First-principles data

Compound  Space group  System  Theory  Remark  Result
OsAl  Pm3̄m, #221  Br trapped at a vacancy of Al, Br next to 8 Os and 6 Al, including the vacancy's formation, Br taken from HBr with release of H2, removed Al referred to the pure element  r2SCAN+rVV10 on rescaled r2SCAN geometries  not checked against measurements  E_sol (no ZPE) 5.91 eV; solution energy including r2SCAN zero-point energy 5.90 eV
an extra Ni atom in amorphous Al2SiO5  -  charge +1, Fermi level at mid-gap, mean over cells' lowest sites  r2SCAN+rVV10 on r2SCAN geometries  not checked against measurements; a learned potential made the glass  heat of solution relative to bulk Ni 1.43 eV; solution energy referenced to the isolated Ni atom -3.42 eV
TiB₂  P6/mmm, #191  Mg_{Ti} center  RPBE on r2SCAN geometries  not checked against measurements; may not be converged with the cell's size  Mg impurity formation energy, referenced to bulk Mg and bulk Ti 3.08 eV
Ni₂Si  Pnma, #62  Pdᵢ center  optB86b-vdW on r2SCAN geometries  not checked against measurements; it pushes an atom of Ni off its site  heat of solution of Pd from bulk palladium 2.88 eV
NbAl₃  I4/mmm, #139  Zn_{Nb} center  RPBE on r2SCAN geometries  not checked against measurements  Zn impurity formation energy, referenced to bulk Zn and bulk Nb 2.82 eV
Ti3SiC2  P63/mmc  Ga on Ti's site, the lowest of the inequivalent sites  RPBE on r2SCAN geometries  not checked against measurements  Ga impurity formation energy, referenced to bulk Ga and bulk Ti 3.70 eV
IrO₂  P4₂/mnm, #136  Na_{Ir} center, rich limits set by the pure elements or spontaneous vacancies, ignoring other compounds  PBEsol on r2SCAN geometries  not checked against measurements  defect formation energy of dissolved Na, Ir-rich chemical potentials, bulk Na reference -0.18 eV; defect formation energy of dissolved Na, O-rich chemical potentials, bulk Na reference -2.84 eV
CoTi  Pm3̄m, #221  C trapped at a vacancy of Ti, C next to 2 Co and 4 Ti, one Co atom moved from its own site to a site of Ti, including the vacancy's formation, C taken from CH4 with release of H2, removed Ti referred to the pure element  PBEsol on rescaled r2SCAN geometries  not checked against measurements; run without spin, though r2SCAN and PBEsol would make the crystal ferromagnetic; the whole cell distorts, so it may depend much on the cell's size; the whole cell distorts around the lone vacancy, so it may depend much on the cell's size; a site further from the vacancy may bind it more  E_sol (no ZPE) 1.96 eV; solution energy including r2SCAN zero-point energy 1.43 eV